First-principles data

We ran r2SCAN with HSE06 band edges on Ca on Sc's site in CaSc2S4 (space group Pnma) (site 4c at 0.06 0.25 0.39, in the growth that favours it most) (remark: further charges may be stable) and found that its formation energy with the Fermi level at midgap is 0.50 eV.

When a C substitutional on As in pyrite-type PtAs2 (in the growth environment that most promotes this defect) is calculated with r2SCAN with HSE06 band edges, the formation energy with the Fermi level at midgap is 3.40 eV.

When a C substitutional on P in ZnBeSi2P4 (space group I-4) (in the growth environment that most promotes this defect) is calculated with r2SCAN with HSE06 band edges, the formation energy with the Fermi level at midgap is 1.61 eV.

We ran r2SCAN+rVV10 with HSE06 band edges on a Nd substitutional on Sc in ScAsS3 (space group Pnma) (in the growth environment that most promotes this defect) and found that its formation energy with the Fermi level at midgap is 1.10 eV.

When an Al substitutional on Mg in pseudobrookite Ti2MgO5 (in the growth environment that most promotes this defect) is calculated with r2SCAN with HSE06 band edges (remark: further charges may be stable), the formation energy with the Fermi level at midgap is -1.42 eV.

When a Mg antisite on the Ge site in post-perovskite MgGeO3 (space group Cmcm) (in the growth environment that most promotes this defect) is calculated with r2SCAN with HSE06 band edges (remark: further charges may be stable), the formation energy with the Fermi level at midgap is 1.31 eV.

When O on N's site in Si2ON2 (space group Cmc21) (in the growth that favours it most) is calculated with r2SCAN with HSE06 band edges (remark: further charges may be stable), the formation energy with the Fermi level at midgap is 1.34 eV.

When Fe on Ba's site in Ba5Se4S (space group Immm) (site 4i at 0 0 0.4, in the growth that favours it most) is calculated with r2SCAN+rVV10 with HSE06 band edges, the formation energy with the Fermi level at midgap is 1.84 eV.

When a F substitutional on Se in ordered GeSe0.5S0.5 (space group P21/m) (in the growth environment that most promotes this defect) is calculated with r2SCAN+rVV10 with HSE06 band edges, the formation energy with the Fermi level at midgap is 1.21 eV.

We ran r2SCAN with HSE06 band edges on a vacant F site in Ba3ScCO3F7 (space group Cmcm) (lattice site 16h, frac. coords 0.12 0.24 0.5, in the growth limit where the defect forms most readily) and found that its formation energy with the Fermi level at midgap is 0.47 eV.

We ran r2SCAN with HSE06 band edges on O vacancy in B-Ta2O5 (space group C2/c) (site 8f at 0.11 0.45 0.97, in the growth that favours it most) (remark: further charges may be stable) and found that its formation energy with the Fermi level at midgap is -1.18 eV.

When an Al interstitial in Al2O3 (space group Pna21) (in the growth environment that most promotes this defect) is calculated with r2SCAN with HSE06 band edges (remark: further charges may be stable), the formation energy with the Fermi level at midgap is -0.51 eV.

When a Mg antisite on the Li site in Li2Mg2S3O12 (space group Pbcn) (in the growth environment that most promotes this defect) is calculated with r2SCAN with HSE06 band edges, the formation energy with the Fermi level at midgap is 1.41 eV.

When a La substitutional on Ca in grossite Al4CaO7 (in the growth environment that most promotes this defect) is calculated with r2SCAN with HSE06 band edges (remark: further charges may be stable), the formation energy with the Fermi level at midgap is -1.05 eV.

When a Nb substitutional on Hf in SnHfS3 (space group Pnma) (in the growth environment that most promotes this defect) is calculated with r2SCAN+rVV10 with HSE06 band edges, the formation energy with the Fermi level at midgap is 0.96 eV.

When a Li substitutional on Zn in ordered Mg0.125Zn0.875O (space group Cm) (2a site at x = 0.58, y = 0, z = 0.67, growth conditions giving the lowest defect formation energy) is calculated with r2SCAN with HSE06 band edges (remark: further charges may be stable), the formation energy with the Fermi level at midgap is 0.78 eV.